ωB97M-V//ωB97X-D3(BJ) predicts that the gas-phase dissociation HNsBu2⁺ → CH3CH2CH(CH3)NH⁺ (rearranged) + CH3CHCH2CH3 (parent molecule: di-sec-butylamine) (remark: not checked against measurements) has a ΔE_diss(0 K) of 0.49 eV.

PBEsol on r2SCAN+rVV10 geometries predicts that an unsupported 5-cation-layer ZrO2 (111) slab cleaved from the centrosymmetric orthorhombic Pbcn phase (indexed on a 5.0 × 5.6 × 5.2 Å cell, in-plane lattice relaxed, with areas as cut, bare) (remark: not checked against measurements) has a parent-crystal ΔE vs. bulk monoclinic (P21/c) of 159.5 meV per cation.

DD-PBE0 predicts that O_i defect in amorphous In-Zn oxide, cation ratio In:Zn = 1:3 (at a site where it rests at charge 0 as a peroxide ion, with O bonded to Zn at 2.07 Å, In at 2.28 Å, In at 2.41 Å, and O bonded to Zn at 2.05 Å, Zn at 2.10 Å, In at 2.22 Å, Fermi level at the conduction band minimum, against ½O2) (remark: a learned potential made the glass; not checked against measurements, and a related check on crystals missed; one site in one model) has an E_form, charge state -2 of -1.19 eV.

PBE0-D3(BJ) predicts that gaseous ScCp2(iBu) has a min. d(Sc-C) (central atom–ligand) of 2.222 angstrom, a d_max(Sc-C), center to ligand of 2.488 angstrom, an IAO partial charge of the central Sc atom of 1.25 e and an atoms-in-molecules (AIM) charge of the central Sc atom of 1.79 e.

ωB97M-V//ωB97X-D3(BJ) gives the gas-phase dissociative ionization e⁻ + AlCl2(NiPr2) → AlCl(NiPr2)⁺ + Cl + 2 e⁻ (remark: not checked against measurements) an E_th (thermochemical, 0 K) of 11.27 eV.

HISS + transition-state theory with a kT/h prefactor predicts that V_O near the a-HfO2/a-In3GaZn2O8 interface (2.8 Å into the amorphous In3GaZn2O8 from interface 2, total charge +1, reaction: H in the O vacancy → the vacancy + H on a nearby anion) (remark: one path at one site in one model; the reactants have a lower arrangement; not checked against measurements) has a common logarithm of the forward rate coefficient in s⁻¹, with zero-point correction, at 125 °C of -4.6 and a common logarithm of the forward rate coefficient in s⁻¹, with zero-point correction, at 400 °C of 2.8.

HSE06 on r2SCAN+rVV10 geometries gives rutile TiO2 with 2 Al_Ti and 1 V_O per 8-f.u. cell (lowest arrangement found, (100) film at 0% biaxial strain, space group Cm) (remark: not checked against measurements) a calculated VBM–CBM gap of 3.80 eV.

HSE06 on r2SCAN geometries predicts that an In atom (neighbours O at 2.02, 2.08, 2.29 and 2.53 Å; nearest metal Zn at 3.23 Å; 2.04 Å from the defect) with the most spin in its sphere at an O vacancy (charge +1; the missing O was bonded to 2 In and 1 Zn; nearest metals In at 2.0 Å, In at 2.1 Å, Zn at 2.1 Å, Ga at 2.9 Å and Zn at 3.4 Å) in a-InGaZnO4 (cooling rate 3 K/ps) (remark: a learned potential made the glass; this form is never the stable one in HSE06) has an atomic s spin population ρ_s in the PAW sphere of 0.124 electrons, a spin-up minus spin-down p occupancy of the atom's PAW sphere of 0.061 electrons and a local d spin magnetization in the PAW sphere of 0.003 electrons.